MS-B86bl predicts that a neutral missing As atom (8-fold site) in Ca6As3O2 [I4/mmm] (periodic cell with 33 atoms) has a density of states within about 0.4 eV of the Fermi level of 0.090 states/eV per atom.
SCAN+rVV10 gives AlZrTe [P4/nmm] a density of states within about 0.4 eV of the Fermi level of 0.642 states/eV per atom.
PBEsol predicts that Mn substituting for V in Ti3VN4 [Cmmm] (1 in 4) has a density of states within about 0.4 eV of the Fermi level of 0.508 states/eV per atom, a spin polarisation near the Fermi level of 5.16 %, a net spin moment of the cell of 2.38 μB and a largest spin moment on one atom of 1.583 μB.
r2SCAN+rVV10 predicts that Ta at the Hf position in ordered Hf0.5Ti0.5Te2 [P2/m] (substitution level 1/4) has a density of states within about 0.4 eV of the Fermi level of 0.454 states/eV per atom.
r2SCAN predicts that HfZr3Pd2 [P4mm] has a density of states within about 0.4 eV of the Fermi level of 0.670 states/eV per atom, a shear modulus (Hill average) of 53.47 GPa, a Young's modulus (Hill average) of 141.4 GPa, an elastic constant C11 of 220.4 GPa, an elastic constant C12 of 84.69 GPa and an elastic constant C13 of 109.3 GPa.
LDA gives In at the Al position (site 6 of 10) in AgAl5 [P3m1] (substitution level 1/40) a density of states within about 0.4 eV of the Fermi level of 0.377 states/eV per atom.
PBEsol predicts that Zr at the Hf position (site 4 of 4) in Hf4TiV2N7 [R3m] (with 8.33% zirconium) (remark: doubtful) has a density of states within about 0.4 eV of the Fermi level of 0.430 states/eV per atom, a spin polarisation near the Fermi level of 1.46 % and a largest spin moment on one atom of 0.748 μB.
r2SCAN+SOC predicts that Y3IrPdAgIn3 [P3] has a density of states within about 0.4 eV of the Fermi level of 0.498 states/eV per atom.
HSE06 gives Hf8Ti8Al31Ga [R3m] a density of states within about 0.4 eV of the Fermi level of 0.250 states/eV per atom.
PBEsol predicts that I at the Te position (site 1 of 2) in Sc4AsTe3 [I4/mmm] (substitution level 1/12) has a density of states within about 0.4 eV of the Fermi level of 0.627 states/eV per atom.
HSE06 gives Cs2PbPdCl6 [Fm-3m] a density of states within about 0.4 eV of the Fermi level of 0.332 states/eV per atom.
r2SCAN+SOC predicts that a neutral In antisite on the Ti site in Ti3Rh2In3 [P-62m] (periodic cell with 24 atoms) has a density of states within about 0.4 eV of the Fermi level of 0.578 states/eV per atom.
r2SCAN gives a neutral Ni vacancy (next to 6 Co, 3 In and 2 Sb) in Co2Ni2InSb [P-6m2] (36-atom cell) (remark: not the ground state) a density of states within about 0.4 eV of the Fermi level of 0.576 states/eV per atom, a spin polarisation near the Fermi level of -44.10 %, a net spin moment of the cell of 19.62 μB and a largest spin moment on one atom of 1.661 μB.
r2SCAN+D3(BJ) gives a neutral missing S atom (next to 3 Ta) in HfTaS2Te2 [P3m1] (periodic cell with 24 atoms) a density of states within about 0.4 eV of the Fermi level of 0.325 states/eV per atom.
r2SCAN predicts that Zr substituting for La in MgLaCu2Al [I-4m2] (1 in 5) has a density of states within about 0.4 eV of the Fermi level of 0.697 states/eV per atom.
HSEsol predicts that Ta17RuC9 [R3m] has a density of states within about 0.4 eV of the Fermi level of 0.247 states/eV per atom.
HSE06 predicts that Bi at the As position in Pd7ZnAs2Te2 [I4/mmm] (substitution level 1/4) has a density of states within about 0.4 eV of the Fermi level of 0.304 states/eV per atom.
AM05 gives ScRu6P4 [P-6m2] a density of states within about 0.4 eV of the Fermi level of 0.486 states/eV per atom.
HSE06 predicts that a neutral missing Al atom (11-fold site) in Cu9Al4 [P-43m] (periodic cell with 52 atoms) has a density of states within about 0.4 eV of the Fermi level of 0.188 states/eV per atom.
PBEsol predicts that Ca at the Mg position (site 1 of 5) in Mg12PdIn3 [P4/mmm] (with 8.33% calcium) has a density of states within about 0.4 eV of the Fermi level of 0.426 states/eV per atom.
r2SCAN predicts that a neutral Zr vacancy in ZrTi3CrC5 [R3m] (40-atom cell) has a density of states within about 0.4 eV of the Fermi level of 0.355 states/eV per atom.
r2SCAN gives Sc4Co3Ge [P4/mmm] a density of states within about 0.4 eV of the Fermi level of 0.307 states/eV per atom, a spin polarisation near the Fermi level of 31.51 % and a largest spin moment on one atom of 1.231 μB.
r2SCAN+SOC predicts that a neutral H interstitial in ordered W1.5Mo0.5C [P2/m] (periodic cell with 36 atoms) has a density of states within about 0.4 eV of the Fermi level of 0.481 states/eV per atom.
TM predicts that a neutral missing In atom in ordered InP0.5As0.5 [P3m1] (periodic cell with 36 atoms) has a density of states within about 0.4 eV of the Fermi level of 0.417 states/eV per atom.